DFT results

BP [F-43m, cubic], γ-line for a rigid shift of 1/2[110] on the (001) plane, interplanar spacing 1.13 Å at the slip plane; DFT-r2SCAN; slip vector length: 3.208 Å
InAs [F-43m, cubic], γ-line for a rigid shift of 1/6[11-2] on the (111) plane, glide set, ε⊥ = −3% (tension positive), work against the corresponding fixed normal stress included; DFT-r2SCAN; slip vector length: 2.494 Å
WSi2 [I4/mmm, tetragonal], γ-line for a rigid shift of 1/2[1-11] on the (110) plane, interplanar spacing 2.27 Å at the slip plane; DFT-r2SCAN; slip vector length: 4.514 Å
Cu [Fm-3m], slip by 1/2[1-10] on (111); DFT-r2SCAN; slip vector length: 2.528 Å
GaAs [F-43m, cubic], γ-line for a rigid shift of 1/2[1-10] on the (111) plane, shuffle set, n = 2×10²⁰ cm⁻³; DFT-r2SCAN; slip vector length: 4.008 Å
Ta [Im-3m, cubic], γ-line for a rigid shift of 1/2[1-11] on the (110) plane, in-plane biaxial strain of +2% (positive = tensile); DFT-r2SCAN; slip vector length: 2.920 Å
AlP [F-43m, cubic], γ-line for a rigid shift of 1/6[11-2] on the (111) plane, glide-set plane; DFT-r2SCAN; slip vector length: 2.236 Å
TaC [Fm-3m], slip by 1/2[1-10] on (110), under 3% compressive strain along the plane's normal, counting the work against that constant stress; DFT-r2SCAN; slip vector length: 3.155 Å
Cu3Pd [Pm-3m], slip by 1/6[11-2] on (111), between atomic planes 2.12 Å apart; DFT-r2SCAN; slip vector length: 1.499 Å
Ag [Fm-3m, cubic], γ-line for a rigid shift of 1/2[110] on the (001) plane; DFT-r2SCAN; slip vector length: 2.903 Å
CdS [F-43m, cubic], γ-line for a rigid shift of 1/2[1-10] on the (111) plane, cut between bilayers, i.e. shuffle set; DFT-r2SCAN; slip vector length: 4.156 Å
Cu3Au [Pm-3m, cubic], γ-line for a rigid shift of 1/6[11-2] on the (111) plane, interlayer gap 2.22 Å at the cut, pre-stretched by 3% along the slip-plane normal, stress held constant and its work counted; DFT-r2SCAN; slip vector length: 1.524 Å
GaN [F-43m], slip by 1/2[1-10] on (110); DFT-r2SCAN; slip vector length: 3.181 Å
SiC [P63mc, hexagonal], γ-line for a rigid shift of 1/3[2-1-10] on the (0001) plane, 4H polytype, shuffle set; DFT-r2SCAN; slip vector length: 3.078 Å
ScN [Fm-3m, cubic], γ-line for a rigid shift of 1/2[1-10] on the (110) plane; DFT-r2SCAN; slip vector length: 3.180 Å
ZrB2 [P6/mmm, hexagonal], slip along [0001] on the (11-20) plane, interplanar spacing 1.58 Å at the slip plane; DFT-r2SCAN; slip vector length: 3.551 Å
TiAl [P4/mmm, tetragonal], γ-line for a rigid shift of 1/6[11-2] on the (111) plane, εxx = εyy = −2%, with x and y in the plane; DFT-r2SCAN; slip vector length: 1.614 Å
InSb [F-43m, cubic], γ-line for a rigid shift of 1/6[11-2] on the (111) plane, glide-set plane neighbouring an intrinsic fault, as for twin growth; DFT-r2SCAN; slip vector length: 2.676 Å
MoC [P-6m2], slip by [0001] on (01-10); DFT-r2SCAN; slip vector length: 2.817 Å
Pt [Fm-3m, cubic], γ-line for a rigid shift of 1/6[11-2] on the (111) plane, normal strain of −3% across the plane (negative = compressive), σ⊥ held at the resulting value and its work included; DFT-r2SCAN; slip vector length: 1.609 Å
ZrN [Fm-3m, cubic], γ-line for a rigid shift of 1/2[1-10] on the (110) plane; DFT-r2SCAN; slip vector length: 3.243 Å
In [I4/mmm, tetragonal], γ-line for a rigid shift of 1/2[1-1-1] on the (110) plane; DFT-r2SCAN; slip vector length: 3.398 Å
TiN [Fm-3m], slip by 1/6[-1-12] on (111); DFT-r2SCAN; slip vector length: 1.728 Å
TiO2 [P42/mnm, tetragonal], slip along [100] on the (001) plane, interplanar spacing 1.48 Å at the slip plane; DFT-r2SCAN; slip vector length: 4.596 Å